We ran LDA on the (11-20) surface of AlGaO3 [R3c] (9.7 Å film) and found that its ionization potential is 7.37 eV.